Relaxed structures from a DFT study of As on Al's site in GaAl3P4 (P-43m)

They can include metastable forms and reference structures, such as a clean host or a free molecule. Learned potentials proposed many of the starting structures, and made any amorphous part.

A periodic cell (Al17AsGa6P24, charge -1, net moment 1 μB), relaxed in HSE06 with forces of up to 0.11 eV/Å left:
48
Lattice="-5.4726 -5.4726 5.4726 -5.4726 5.4726 5.4726 -5.4726 0 -10.9453" pbc="T T T"
P -6.925 1.218 -6.759
Al -8.217 -2.745 -5.46
Al -8.206 2.729 -5.482
Ga -5.458 -0.037 -5.428
P -9.508 -4.248 -4.181
P -6.859 -1.384 -4.069
P -9.571 1.386 -4.106
As -10.946 -2.932 -2.727
Al -5.484 -2.728 -2.712
Al -8.194 0.043 -2.721
Al -2.739 -0.009 -2.737
Al -10.947 2.724 -2.736
P -6.851 -4.096 -1.358
P -4.109 -1.364 -1.358
P -12.324 1.384 -1.365
P -6.814 1.405 -1.375
P -9.574 4.096 -1.374
P -9.516 -1.259 -1.319
Al -8.219 -2.698 -0.012
Ga -10.934 0.036 0.008
Ga -5.48 0.003 0.003
Al -8.211 2.736 -0.004
P -9.558 -4.099 1.363
P -12.292 -1.387 1.352
P -6.85 -1.359 1.382
P -9.581 1.404 1.39
P -4.097 1.376 1.358
P -6.841 4.108 1.359
Al -10.921 -2.725 2.719
Al -13.645 -0.03 2.744
Al -8.209 0.018 2.735
Al -2.78 -0.034 2.727
Al -5.466 2.743 2.712
Al -5.498 -2.728 2.752
P -6.864 -4.099 4.107
P -9.568 -1.357 4.089
P -4.13 -1.392 4.12
P -6.84 1.401 4.084
Ga -5.49 5.436 5.425
Al -8.202 -2.699 5.484
Ga -10.941 0.002 5.468
Ga -5.485 0.033 5.464
Al -8.209 2.738 5.476
P -6.9 -1.269 6.796
P -9.602 1.403 6.845
P -6.844 4.097 6.846
Al -8.224 0.038 8.193
P -9.561 -1.387 9.54

A periodic cell (Al17AsGa6P24, charge -2), relaxed in HSE06 with forces of up to 0.11 eV/Å left:
48
Lattice="-5.4726 -5.4726 5.4726 -5.4726 5.4726 5.4726 -5.4726 0 -10.9453" pbc="T T T"
Al -8.155 0.039 -8.218
P -6.911 1.211 -6.648
Al -8.211 -2.718 -5.452
Ga -10.889 0.085 -5.511
Ga -5.442 -0.051 -5.373
Al -8.186 2.746 -5.449
P -9.477 -4.225 -4.171
P -9.541 1.396 -4.069
P -12.287 4.105 -4.111
P -6.863 -1.383 -4.025
As -11.459 -3.186 -3.187
Al -5.482 -2.733 -2.689
Al -2.732 0.007 -2.727
Al -13.677 0.075 -2.728
Al -10.947 2.731 -2.724
Al -8.251 -0.026 -2.639
P -9.641 -1.405 -1.414
P -6.827 1.401 -1.375
P -9.566 4.098 -1.351
P -6.855 -4.08 -1.324
P -4.098 -1.361 -1.339
P -12.299 1.394 -1.33
Al -8.262 -2.637 -0.031
Ga -16.368 -0.034 -0.037
Ga -10.865 -0.024 -0.023
Ga -5.497 0.008 0.012
Al -8.199 2.735 0.014
P -9.546 -4.081 1.385
P -12.279 -1.362 1.376
P -6.855 -1.364 1.398
P -9.583 1.406 1.4
P -4.099 1.357 1.356
P -6.832 4.123 1.361
Al -10.92 -2.71 2.739
Al -8.213 0.02 2.748
Al -5.452 2.742 2.689
Al -5.492 -2.721 2.768
Al -13.641 -0.013 2.764
P -6.831 -4.121 4.111
P -9.542 -1.382 4.114
P -4.09 -1.363 4.086
P -6.826 1.421 4.068
Al -8.136 -2.742 5.539
Ga -10.92 0.008 5.463
Al -8.189 2.734 5.491
P -6.952 -1.113 6.687
P -9.601 1.415 6.859
P -9.532 -1.406 9.519

A periodic cell (Al17AsGa6P24, charge +2), relaxed in DD-RSH-CAM:
48
Lattice="-5.4726 -5.4726 5.4726 -5.4726 5.4726 5.4726 -5.4726 0 -10.9453" pbc="T T T"
P -6.827 1.394 -6.857
Al -8.198 -2.676 -5.492
Ga -10.904 0.018 -5.5
Ga -5.41 -0.009 -5.459
Al -8.224 2.797 -5.452
P -9.59 -4.083 -4.09
P -12.309 -1.38 -4.087
P -6.832 -1.361 -4.115
P -9.568 1.378 -4.112
Al -8.19 0.017 -2.784
As -10.946 -2.725 -2.738
Al -13.709 0.019 -2.688
Al -2.738 -0.009 -2.737
Al -10.948 2.744 -2.736
Al -5.481 2.73 -2.711
P -9.587 -1.382 -1.382
P -4.095 -1.378 -1.376
P -12.328 1.378 -1.359
P -6.864 1.352 -1.368
P -9.569 4.088 -1.372
Al -8.185 -2.787 0.018
Ga -10.989 0.021 0.029
Ga -5.476 -0.016 -0.014
Ga -0.064 -0.008 -0.017
Al -8.204 2.725 0.009
P -9.578 -4.091 1.387
P -12.327 -1.358 1.393
P -6.85 -1.376 1.356
P -9.563 1.35 1.365
P -4.123 1.374 1.373
P -6.854 4.095 1.377
Al -5.468 -2.743 2.712
Al -8.21 -0.023 2.736
Al -2.751 -0.001 2.676
Al -10.925 2.732 2.726
Al -5.496 2.731 2.745
Al -13.666 -0.001 2.797
P -6.846 -4.091 4.087
P -9.569 -1.377 4.116
P -4.092 -1.357 4.078
P -6.856 1.349 4.11
P -12.296 1.376 4.101
P -4.117 4.109 4.114
Al -8.236 -2.786 5.456
Ga -10.944 -0.017 5.485
Al -8.216 2.725 5.464
P -9.559 1.355 6.84
P -6.85 4.089 6.843

A periodic cell (Al17AsGa6P24, charge +1, net moment 1 μB), relaxed in DD-RSH-CAM:
48
Lattice="-5.4726 -5.4726 5.4726 -5.4726 5.4726 5.4726 -5.4726 0 -10.9453" pbc="T T T"
P -6.881 1.336 -6.81
Al -8.196 -2.704 -5.487
Ga -5.433 -0.013 -5.456
Al -8.225 2.77 -5.457
P -9.539 -4.138 -4.135
P -6.836 -1.373 -4.1
P -9.571 1.376 -4.1
Al -8.189 0.016 -2.762
As -10.948 -2.738 -2.736
Al -2.737 -0.007 -2.736
Al -10.947 2.741 -2.736
Al -5.474 2.733 -2.725
P -6.834 -4.098 -1.372
P -4.097 -1.376 -1.375
P -12.323 1.375 -1.372
P -6.853 1.371 -1.37
P -9.568 4.088 -1.374
P -9.535 -1.338 -1.337
Al -8.188 -2.763 0.016
Ga -10.97 0.017 0.022
Ga -5.476 -0.008 -0.008
Ga -0.04 -0.013 -0.018
Al -8.207 2.732 0.005
P -9.57 -4.093 1.385
P -12.32 -1.374 1.385
P -6.849 -1.369 1.372
P -9.567 1.37 1.372
P -4.115 1.375 1.373
P -6.851 4.097 1.375
Al -5.476 -2.74 2.724
Al -8.21 -0.004 2.736
Al -2.756 -0.009 2.7
Al -10.934 2.734 2.738
Al -5.487 2.733 2.736
Al -13.665 -0.009 2.773
P -6.851 -4.093 4.089
P -9.572 -1.37 4.099
P -4.1 -1.375 4.086
P -6.854 1.369 4.103
P -4.111 4.097 4.1
Al -8.234 -2.763 5.456
Ga -10.944 -0.009 5.48
Ga -5.45 0.015 5.451
Al -8.214 2.733 5.468
P -6.888 -1.339 6.812
P -9.569 1.372 6.842
P -6.851 4.089 6.846
Al -8.234 0.016 8.235

A periodic cell (Al17AsGa6P24), relaxed in DD-RSH-CAM:
48
Lattice="-5.4726 -5.4726 5.4726 -5.4726 5.4726 5.4726 -5.4726 0 -10.9453" pbc="T T T"
P -6.918 1.286 -6.784
Al -8.199 -2.732 -5.476
Ga -5.458 -0.021 -5.451
Al -8.224 2.74 -5.468
P -9.516 -4.179 -4.161
P -6.845 -1.384 -4.084
P -9.576 1.376 -4.094
As -10.948 -2.736 -2.73
Al -5.473 -2.738 -2.72
Al -8.186 0.024 -2.741
Al -2.741 -0.009 -2.738
Al -10.947 2.739 -2.736
P -6.849 -4.103 -1.369
P -4.101 -1.375 -1.369
P -12.318 1.375 -1.377
P -6.836 1.392 -1.374
P -9.57 4.093 -1.375
P -9.488 -1.293 -1.297
Al -8.188 -2.737 0.018
Ga -10.952 0.018 0.02
Ga -5.477 0 -0.004
Al -8.209 2.737 -0.001
P -9.565 -4.099 1.375
P -12.312 -1.39 1.37
P -6.842 -1.363 1.389
P -9.572 1.392 1.382
P -4.103 1.372 1.369
P -6.848 4.099 1.37
Al -10.934 -2.733 2.731
Al -5.485 -2.74 2.74
Al -13.663 -0.02 2.745
Al -8.207 0.015 2.734
Al -2.764 -0.024 2.725
Al -5.478 2.733 2.723
P -6.859 -4.102 4.093
P -9.572 -1.361 4.081
P -4.109 -1.397 4.1
P -6.847 1.387 4.097
P -4.101 4.085 4.083
Ga -5.491 5.451 5.447
Al -8.232 -2.742 5.453
Ga -10.943 -0.003 5.473
Ga -5.464 0.01 5.455
Al -8.212 2.736 5.474
P -6.924 -1.309 6.778
P -9.581 1.386 6.846
P -6.851 4.093 6.847
Al -8.231 0.018 8.215

A periodic cell (Al17AsGa6P24, charge -1, net moment 1 μB), relaxed in DD-RSH-CAM:
48
Lattice="-5.4726 -5.4726 5.4726 -5.4726 5.4726 5.4726 -5.4726 0 -10.9453" pbc="T T T"
P -6.929 1.223 -6.768
Al -8.216 -2.745 -5.459
Al -8.208 2.729 -5.483
Ga -5.456 -0.033 -5.431
P -9.505 -4.243 -4.173
P -6.859 -1.384 -4.07
P -9.568 1.387 -4.103
P -12.319 4.094 -4.096
As -10.946 -2.92 -2.727
Al -5.484 -2.728 -2.715
Al -8.191 0.043 -2.722
Al -2.739 -0.009 -2.737
Al -10.947 2.724 -2.736
P -6.851 -4.093 -1.361
P -4.107 -1.368 -1.361
P -12.327 1.386 -1.368
P -6.817 1.408 -1.377
P -9.572 4.093 -1.377
P -9.511 -1.266 -1.324
Al -8.216 -2.7 -0.01
Ga -10.936 0.033 0.006
Ga -5.481 0.002 0.003
Al -8.211 2.736 -0.004
P -9.555 -4.096 1.367
P -12.295 -1.392 1.354
P -6.853 -1.362 1.386
P -9.58 1.404 1.389
P -4.097 1.379 1.361
P -6.844 4.105 1.362
Al -10.922 -2.724 2.719
Al -13.642 -0.03 2.746
Al -8.209 0.019 2.735
Al -2.783 -0.035 2.724
Al -5.466 2.743 2.715
Al -5.497 -2.728 2.751
P -6.867 -4.096 4.103
P -9.565 -1.36 4.086
P -4.127 -1.396 4.118
P -6.841 1.401 4.085
Ga -5.491 5.439 5.427
Al -8.205 -2.701 5.483
Ga -10.94 0.001 5.469
Ga -5.483 0.03 5.466
Al -8.209 2.738 5.476
P -6.904 -1.276 6.801
P -9.598 1.405 6.848
Al -8.227 0.038 8.194
P -9.56 -1.387 9.541

A periodic cell (Al17AsGa6P24, charge -2), relaxed in DD-RSH-CAM with forces of up to 0.11 eV/Å left:
48
Lattice="-5.4726 -5.4726 5.4726 -5.4726 5.4726 5.4726 -5.4726 0 -10.9453" pbc="T T T"
Al -8.157 0.037 -8.219
P -6.916 1.218 -6.654
Al -8.208 -2.716 -5.451
Ga -10.887 0.081 -5.508
Ga -5.44 -0.048 -5.376
Al -8.189 2.748 -5.447
P -9.466 -4.221 -4.164
P -9.538 1.397 -4.064
P -12.289 4.102 -4.108
P -6.864 -1.381 -4.025
As -11.454 -3.186 -3.188
Al -5.482 -2.732 -2.691
Al -2.734 0.007 -2.728
Al -13.68 0.077 -2.724
Al -10.946 2.731 -2.725
Al -8.251 -0.028 -2.637
P -9.646 -1.418 -1.428
P -6.829 1.404 -1.378
P -9.563 4.095 -1.355
P -6.855 -4.075 -1.325
P -4.096 -1.364 -1.342
P -12.3 1.396 -1.331
Al -8.263 -2.635 -0.034
Ga -16.369 -0.027 -0.031
Ga -10.864 -0.029 -0.028
Ga -5.498 0.008 0.012
Al -8.199 2.735 0.014
P -9.543 -4.076 1.385
P -12.279 -1.365 1.377
P -6.858 -1.367 1.4
P -9.585 1.407 1.399
P -4.098 1.361 1.36
P -6.834 4.121 1.363
Al -10.919 -2.71 2.739
Al -8.214 0.022 2.746
Al -5.454 2.742 2.692
Al -5.492 -2.72 2.767
Al -13.635 -0.014 2.767
P -6.834 -4.118 4.107
P -9.538 -1.384 4.111
P -4.087 -1.367 4.084
P -6.827 1.42 4.069
Al -8.138 -2.743 5.537
Ga -10.919 0.008 5.463
Al -8.189 2.732 5.491
P -6.957 -1.12 6.695
P -9.599 1.418 6.862
P -9.535 -1.404 9.522
